First-principles data

We ran HISS on a-ZrO₂/a-Al₂O₃ interface with a nearby oxygen vacancy (d = 4.2 Å from interface 1 into a-ZrO₂, local coordination 3 × Zr) (remark: one site in one model; the glass itself may hold the carrier; the same calculation in HSE06 missed its lab check) and found that its Fermi level above the amorphous ZrO₂ VBM at which charge states +1 and 0 have equal formation energy is 4.97 eV, its Fermi level above the amorphous ZrO₂ VBM at which charge states 0 and -1 have equal formation energy is 5.36 eV and its Fermi level above the amorphous ZrO₂ VBM at which charge states -1 and -2 have equal formation energy is 5.54 eV.